At the PBEsol on HSE06 geometries level, Na_In in InP (charge -1, spin 1/2, about C3v symmetry, nucleus: In with 4 P at 2.55 to 2.56 Å, 6.18 Å from the atom with the most spin, mean of 3 alike) shows an integrated spin magnetization in the atom's Voronoi volume of 0.006 electrons.

At the r2SCAN on HSE06 geometries level, a Mg_Si-Be_Si pair in 4H-SiC (4H polytype, charge 0, spin 1, on the hexagonal site of Si and the hexagonal site of Si, about C1 symmetry, nucleus: Si with 4 C at 1.84 to 1.90 Å, 1.87 Å from the atom with the most spin) (remark: may be spin-contaminated) shows an integrated spin magnetization in the atom's Voronoi volume of 0.002 electrons.

At the r2SCAN on HSE06 geometries level, S_Si in Si (charge +1, spin 1/2, about Td symmetry, nucleus: Si with 4 Si at 2.35 to 2.36 Å, 3.86 Å from the atom with the most spin, mean of 12 alike) shows an integrated spin magnetization in the atom's Voronoi volume of 0.006 electrons.

According to PBEsol on HSE06 geometries, Sr on Hf's site next to Ta on Hf's site in HfZrO4 (Pc) (polar orthorhombic phase, Hf and Zr in alternate (001) planes, charge -2, spin 1/2, about C1 symmetry, nucleus: Hf with 7 O at 2.03 to 2.26 Å, 3.75 Å from the atom with the most spin) has an integrated spin magnetization in the atom's Voronoi volume of 0.009 electrons.

At the DD-PBE0 on HSE06 geometries level, an O_i-Zr_Hf pair in ferroelectric orthorhombic HfO2 (charge -1, spin 1/2, about C1 symmetry, nucleus: Hf with 8 O at 2.06 to 2.48 Å, 2.1 Å from the atom with the most spin) (remark: this charge is never the stable one; the electron may be partly the host's own) shows an integrated spin magnetization in the atom's Voronoi volume of -0.012 electrons.

At the DD-PBE0 on HSE06 geometries level, Fe_La in hexagonal La2O3 (charge 0, spin 5/2, about C3v symmetry, nucleus: La with 7 O at 2.33 to 2.74 Å, 3.36 Å from the atom with the most spin, mean of 3 alike) shows an integrated spin magnetization in the atom's Voronoi volume of 0.000 electrons.

According to DD-PBE0 on HSE06 geometries, a V_Ga-S_P pair in GaP (charge -1, spin 1/2, about Cs symmetry, nucleus: P with 4 Ga at 2.36 to 2.38 Å, 3.97 Å from the atom with the most spin, mean of 2 alike) has an integrated spin magnetization in the atom's Voronoi volume of 0.021 electrons.

At the DFT-HSE06 level, Ni on Si's site in zinc-blende SiGe (F-43m) (an ordered alloy, charge +1, spin 1/2, about C3v symmetry, nucleus: Si with 4 Ge at 2.40 to 2.41 Å, 3.91 Å from the atom with the most spin, mean of 3 alike) (remark: sensitive to the k-mesh) shows an integrated spin magnetization in the atom's Voronoi volume of 0.020 electrons, a l = 0 projected spin population in the atom's PAW sphere of 0.001 electrons, a net p-electron spin within the atom's projector augmented-wave sphere of 0.004 electrons and a d-orbital spin population in the atom's PAW sphere of 0.002 electrons.